1. PrNiGe3 [Cmmm], (131) surface, no spin: r²SCAN surface energy γ 1.05 J/m²
2. Ti2W8Mn5 [P42/mnm], (100) surface: r²SCAN surface energy γ 2.98 J/m²
3. molybdenum rhenium hydride (Mo2Re2H3) [P-3m1, No. 164], (0001) surface plane: r²SCAN surface energy γ 2.18 J/m²
4. Cs2AuBi intermetallic [Cmcm, No. 63], (110) surface plane: r²SCAN surface energy γ 0.24 J/m²
5. Ag4Cu4F32K5Tb [P4, No. 75], (101) surface plane: r²SCAN (remark: perhaps lowered by a distortion) surface energy γ 0.34 J/m²
6. A15 InNb3, (211) surface plane: r²SCAN surface energy γ 1.92 J/m²
7. Se2TeZn3 [I-4m2, No. 119], (112) surface plane: r2SCAN+rVV10 surface energy γ 0.62 J/m²
8. potassium thallium bromide (KTlBr4) [I4_1/a, No. 88], (110) surface plane: r2SCAN+rVV10 surface energy γ 0.21 J/m²
9. HgNi6O7 [P-3m1], (01-13) surface: r2SCAN+U (remark: may be polar) surface energy γ 1.31 J/m²
10. metaboric acid (HBO2) [Pca2_1, No. 29], (010) surface plane: r2SCAN+rVV10 surface energy γ 0.61 J/m²
11. KV4S8 [P-6m2], (0001) surface: r²SCAN surface energy γ 0.20 J/m²
12. FLi6OSb [F-43m, No. 216], (311) surface plane: r2SCAN+rVV10 (remark: may be polar) surface energy γ 0.59 J/m²
13. Ge2Mn3SiTi3 [P-62m, No. 189], (10-10) surface plane: r²SCAN surface energy γ 2.19 J/m²
14. CrGdNiSi4Sm [Pmmn, No. 59], (110) surface plane: r²SCAN surface energy γ 1.56 J/m²
15. L10 FePt [P4/mmm], (100) surface: r²SCAN surface energy γ 2.26 J/m²
16. Co2VSi [Fm-3m], (110) surface: r²SCAN surface energy γ 2.46 J/m²
17. As2Ba2BeMn2Te2 [P-4m2, No. 115], (111) surface plane: r2SCAN+rVV10 surface energy γ 0.77 J/m²
18. BaNaO6ReTa [P6_3mc, No. 186], (10-10) surface plane: r²SCAN surface energy γ 1.22 J/m²
19. tantalum rhenium carbide (TaRe2C) [I4/mmm, No. 139], (001) surface plane: r²SCAN surface energy γ 2.42 J/m²
20. alpha-tellurium(IV) oxide, (100) surface plane: r²SCAN surface energy γ 0.46 J/m²
21. rubidium lanthanum fluoride (Rb3LaF6) [P2_1/c, No. 14], (100) surface plane: r²SCAN (remark: perhaps lowered by a distortion) surface energy γ 0.29 J/m²
22. KNaHgSn intermetallic [P2_1/m, No. 11], (10-1) surface plane: r2SCAN+rVV10 surface energy γ 0.33 J/m²
23. francium tin telluride (Fr4SnTe4) [I-42m, No. 121], (101) surface plane: r2SCAN+rVV10 surface energy γ 0.17 J/m²
24. potassium cobalt telluride (KCo2Te2) [Cmcm, No. 63], (110) surface plane: r²SCAN surface energy γ 0.28 J/m²
25. Fe4Co3Ni intermetallic [Im-3m, No. 229], (100) surface plane: PBEsol surface energy γ 2.79 J/m²
26. Co4Pd [C2/c], (112) surface: r2SCAN+rVV10 surface energy γ 2.38 J/m²
27. CaBe2As2 [P-3m1], (0001) surface: r²SCAN surface energy γ 0.56 J/m²
28. ThScPt2 intermetallic [Fm-3m, No. 225], (311) surface plane: r²SCAN (remark: perhaps lowered by a distortion) surface energy γ 1.03 J/m²
29. bismuth niobium rhenium oxide (BiNbReO6) [Pc, No. 7], (100) surface plane: r²SCAN (remark: may be polar) surface energy γ 1.05 J/m²
30. Zr3N [P6322], (11-22) surface: r²SCAN surface energy γ 2.09 J/m²
31. Ag6KLaO12Sc3Ta [P312, No. 149], (2-1-12) surface plane: r²SCAN surface energy γ 0.81 J/m²
32. CsAuI4O12 [P-1], (100) surface: r²SCAN surface energy γ 0.22 J/m²